Calculated properties

binary-encounter-Bethe (BEB) theory on G0W0 levels//ωB97X-D3(BJ) run on gaseous Sn(O2CH)2, name: bis(formato)tin (remark: not checked against measurements) finished: electron-impact total ionization cross section (TICS) at 70 eV = 13.5 Å², electron-impact total ionization cross section (TICS) at 100 eV = 13.6 Å², electron-impact total ionization cross section (TICS) at 200 eV = 11.4 Å², electron-impact total ionization cross section (TICS) at 500 eV = 6.98 Å², electron-impact total ionization cross section (TICS) at 1000 eV = 4.30 Å²
binary-encounter-Bethe (BEB) theory on Hartree-Fock orbitals with an ωB97M-V threshold run on gaseous TiEt4, name: tetraethyltitanium (remark: not checked against measurements) finished: electron-impact total ionization cross section (TICS) at 70 eV = 27.2 Å², electron-impact total ionization cross section (TICS) at 100 eV = 26.3 Å², electron-impact total ionization cross section (TICS) at 200 eV = 20.7 Å², electron-impact total ionization cross section (TICS) at 500 eV = 12.1 Å², electron-impact total ionization cross section (TICS) at 1000 eV = 7.31 Å²
binary-encounter-Bethe (BEB) theory on G0W0 levels//ωB97X-D3(BJ) run on gaseous CoF, name: cobalt monofluoride (remark: not checked against measurements; a ground state's spin is unsure; spin-contaminated) finished: electron-impact total ionization cross section (TICS) at 70 eV = 5.36 Å², electron-impact total ionization cross section (TICS) at 100 eV = 5.65 Å², electron-impact total ionization cross section (TICS) at 200 eV = 5.28 Å², electron-impact total ionization cross section (TICS) at 500 eV = 3.66 Å², electron-impact total ionization cross section (TICS) at 1000 eV = 2.39 Å²
binary-encounter-Bethe (BEB) theory on G0W0 levels//ωB97X-D3(BJ) run on gaseous TeCl(NHMe), name: chloro(methylamido)tellurium (remark: not checked against measurements) finished: electron-impact total ionization cross section (TICS) at 70 eV = 14.5 Å², electron-impact total ionization cross section (TICS) at 100 eV = 13.7 Å², electron-impact total ionization cross section (TICS) at 200 eV = 10.4 Å², electron-impact total ionization cross section (TICS) at 500 eV = 5.90 Å², electron-impact total ionization cross section (TICS) at 1000 eV = 3.53 Å²